1. Pd3MoTi2Ge3 [Amm2, #38]: PET-OMAD-S (machine-learned potential) lowest optical phonon at the zone centre (negative if imaginary) 93.09 cm⁻¹
2. Al4As3Bi [P-43m, #215]: MACE-MPA-0 (machine-learned potential) lowest optical phonon at the zone centre (negative if imaginary) 72.87 cm⁻¹
3. CrN [P-62m, #189]: HSE06 lowest optical phonon at the zone centre (negative if imaginary) -1419 cm⁻¹
4. Zr3B4 [Immm, #71], at the lattice parameters of Nb3B4: r²SCAN lowest optical phonon at the zone centre (negative if imaginary) 208.5 cm⁻¹
5. MgSr2Sb2 [Cmc2_1, #36], ε = -2.4% along [001], all other strain components zero: r²SCAN lowest optical phonon at the zone centre (negative if imaginary) 62.08 cm⁻¹
6. LaAcK2Se4 [P2/m, #10]: MACE-MPA-0 (machine-learned potential) lowest optical phonon at the zone centre (negative if imaginary) 51.48 cm⁻¹
7. ZnIr2V [P4/mmm, #123], +2% equibiaxial strain in (001): PET-OMat-S (machine-learned potential) lowest optical phonon at the zone centre (negative if imaginary) 80.43 cm⁻¹
8. Cu2ZnPbSe4 [I-4], at 4 GPa: r²SCAN lowest optical phonon at the zone centre (negative if imaginary) 51.79 cm⁻¹
9. ScFrSe2 [R-3m, #166], at the lattice parameters of FrLuSe2: r2SCAN+D3(BJ)-ATM lowest optical phonon at the zone centre (negative if imaginary) 47.07 cm⁻¹, mean electronic relative permittivity 5.937, long-wavelength refractive index (mean over directions) 2.437, birefringence (extraordinary less ordinary index) -0.237
10. ordered Ti0.5Hf0.5Cr2 [F-43m, #216]: HSE06 lowest optical phonon at the zone centre (negative if imaginary) 184.2 cm⁻¹
11. GeS2 [Fdd2, #43], uniaxial strain ∥ [010]: -0.8%: PBEsol lowest optical phonon at the zone centre (negative if imaginary) 28.65 cm⁻¹
12. BiVSr3O8 [R3m, #160]: r2SCAN+D3(BJ)-ATM lowest optical phonon at the zone centre (negative if imaginary) -174.1 cm⁻¹, mean electronic relative permittivity 3.792, long-wavelength refractive index (mean over directions) 1.947, birefringence (extraordinary less ordinary index) -0.030
13. Sn2MgCaO6 [Imm2, #44]: r2SCAN+D3(BJ) lowest optical phonon at the zone centre (negative if imaginary) 76.20 cm⁻¹, mean electronic relative permittivity 3.840, long-wavelength refractive index (mean over directions) 1.960
14. Ca2SrNAs [P4/mmm, #123], at the lattice parameters of SrCa2NSb: HSE06 lowest optical phonon at the zone centre (negative if imaginary) -25.46 cm⁻¹
15. CuNa5Sb2 [R-3m, #166]: PET-OMat-S+D3(BJ) (machine-learned potential) lowest optical phonon at the zone centre (negative if imaginary) 37.40 cm⁻¹, mean lattice thermal conductivity at 300 K 0.783 W/(m K), lattice thermal conductivity across the c axis at 300 K 0.782 W/(m K), lattice thermal conductivity along the c axis at 300 K 0.785 W/(m K), mean lattice thermal conductivity at 300 K with a single isotope of each element 0.783 W/(m K)
16. Al4Ga2PNAs4 [Cm, #8], applied [001]–[010] shear of +3%: HSE06 lowest optical phonon at the zone centre (negative if imaginary) 81.60 cm⁻¹
17. CuAgZnSiS4 [I-4]: r²SCAN lowest optical phonon at the zone centre (negative if imaginary) 61.63 cm⁻¹
18. Ni3Si [Fm-3m, #225]: r²SCAN lowest optical phonon at the zone centre (negative if imaginary) 200.7 cm⁻¹
19. LiY3Mg2 [P4/mmm, #123]: HSE06 lowest optical phonon at the zone centre (negative if imaginary) 74.43 cm⁻¹
20. In2Zr3Lu [P-3m1, #164]: r²SCAN lowest optical phonon at the zone centre (negative if imaginary) 67.67 cm⁻¹
21. Ba3B2Sn3O12 [P-62m, #189]: PBEsol lowest optical phonon at the zone centre (negative if imaginary) 55.00 cm⁻¹, mean electronic relative permittivity 3.925, long-wavelength refractive index (mean over directions) 1.981, birefringence (extraordinary less ordinary index) -0.019
22. Cs3RbNa2As2 [P3m1]: SG4 lowest optical phonon at the zone centre (negative if imaginary) 34.12 cm⁻¹
23. TaNbCo3Cu [R3m], +1.5% biaxial strain in the (0001) plane: PBEsol lowest optical phonon at the zone centre (negative if imaginary) -83.70 cm⁻¹
24. Ni2V3Nb [Fmm2, #42]: PBEsol lowest optical phonon at the zone centre (negative if imaginary) 134.9 cm⁻¹